DFT results

## Hg4Pd5 [No. 139]
DFT (PBEsol) results
cell volume per atom: 17.0 Å^3/atom

## Ba2SrPd9 [No. 12], neutral Pd_i center, 36-atom supercell
vdW-DF3-opt1 results
remark: doubtful: the average over energy may be far from the value at the Fermi level itself, and can even change the other way
DOS near E_F (about ±0.4 eV): 0.704 states/eV per atom

## V4W3Mn [No. 123]
DFT (PBEsol) results
B_0: 262 GPa

## CaPdAgSi2 [No. 119], (100)-oriented surface, d_slab = 8.4 Å
r²SCAN+D3(BJ) results
surface energy per unit area: 1.41 J/m²

## IrPtGe2 [No. 11], (001)-oriented surface, d_slab = 18.6 Å
BEEF-vdW results
computed E_g: 0.00 eV

## PH4I [No. 129], Mo_P center, 1/8 substitution
HSE06+D3(BJ) results
remark: doubtful: it includes the strain energy of another functional's geometry
ΔE_sub: 4.21 eV

## Ni2InTe [No. 57]
HSE06 hybrid DFT results
computed E_g: 0.00 eV

## CaRu2C2 [No. 139], (100)-oriented surface, d_slab = 7.5 Å
TM results
remark: doubtful: it includes the strain energy of another functional's geometry
surface energy per unit area: 1.83 J/m²

## SnGe7Se3Te5 [Pm], neutral Ge vacancy (site 4 of 7), 32-atom cell, from the pure elements
DFT (PBEsol) results
formation enthalpy: 0.45 eV

## Y5TeSe5 [No. 2]
r2SCAN meta-GGA results
DOS near E_F (about ±0.4 eV): 0.344 states/eV per atom

## Y6As5S [No. 12], neutral S_i center, 36-atom supercell
HISS results
DOS near E_F (about ±0.4 eV): 0.102 states/eV per atom

## CsRbNiCl5 [No. 44]
WC results
remark: doubtful: it includes the strain energy of another functional's geometry
heat of formation: -1.33 eV/atom

## WRh5 [No. 189]
r2SCAN meta-GGA results
heat of formation: -0.18 eV/atom

## chalcopyrite ZnSnAs2 [I-42d], Pd substituting for Sn, 1 in 8
HSE06 hybrid DFT results
remark: doubtful
ΔE_sub: 1.65 eV

## Ca3ZnMnO6 [No. 167], Li_Zn center, 1/4 substitution
DD-r²SCANH results
remark: not the ground state
computed HOMO-LUMO gap: 0.000 eV
total magnetic moment per cell: 13 μ_B
max. atomic spin moment m_s: 2.738 μ_B

## CrCo2Ga [No. 225], Zn_Ga center, 1/8 substitution
PBEsol+DMFT results
maximum long-time d-shell magnetic moment in the paramagnetic phase: 2.354 μ_B
largest instantaneous d-shell magnetic moment: 2.913 μ_B

## Sr2MnTe2F2 [No. 115], Cr_Mn center, 1/4 substitution
DFT (PBEsol) results
total magnetic moment per cell: 1 μ_B
max. atomic spin moment m_s: 4.011 μ_B

## HfNbAg [No. 129], (001)-oriented surface, d_slab = 9.6 Å
GAM results
computed E_g: 0.00 eV

## Hf3Ti2W [Cmmm]
HISS results
DOS near E_F (about ±0.4 eV): 0.802 states/eV per atom

## 1T-SnSe2, Pd_Sn center, 1/9 substitution
LAK results
remark: doubtful: it includes the strain energy of another functional's geometry
ΔE_sub: 0.31 eV

## NbW8 [No. 139], (100)-oriented surface, d_slab = 19.0 Å
r²SCAN+SOC results
E_vac − E_F: 4.38 eV

## Ti6PdAu [No. 200], Zn_Pd center, 1/4 substitution
r²SCAN+SOC results
ΔE_sub: 0.73 eV

## NiAlP [No. 216], (110)-oriented surface, d_slab = 15.4 Å
TASK results
E_vac − E_F: 4.13 eV

## CrIr3 [No. 221], In_Cr center, 1/8 substitution
PBEsol+DMFT results
maximum long-time d-shell magnetic moment in the paramagnetic phase: 1.221 μ_B
largest instantaneous d-shell magnetic moment: 2.338 μ_B